Computed values

monoclinic Ba3SSe2 (#15)
functional: r2SCAN+rVV10
max. phonon frequency: 221 cm-1
frequency of the uppermost LO branch as q → 0: 221 cm-1
centroid of the phonon DOS: 109 cm-1
first-moment Debye temperature: 209 K
widest gap in the phonon density of states: 0 cm-1
zero-point vibrational energy (ZPVE): 20.3 meV atom⁻¹

SrGaSn (P63/mmc), holes
functional: HSE06 + spin-orbit coupling
thermoelectric power at 900 K and a carrier density of 1e+18 cm⁻³: -27 uV/K
thermoelectric power at 900 K and a carrier density of 1e+19 cm⁻³: -27 uV/K
thermoelectric power at 900 K and a carrier density of 1e+20 cm⁻³: -26 uV/K
thermoelectric power at 900 K and a carrier density of 1e+21 cm⁻³: -7 uV/K